First-principles data

- hydrogenated amorphous SiC with 42 atomic percent hydrogen (simulated as Si40C44H60), reaction Si-H + H2S → Si-SH + H2 of one molecule with one Si-H bond, at one 1.51 Å bond picked as typical, with the attacked Si bonded to 1 H and 3 C, and the leaving H to 1 Si, with the molecule beside it, before it reacts: r²SCAN+rVV10 (remark: the glass is a bond-switching model) distance from the attacked Si to the leaving H 1.51 Å, distance from the attacked Si to the molecule's S 4.94 Å, distance from the molecule's S to the transferred H 1.34 Å, distance from the leaving H to the transferred H 4.84 Å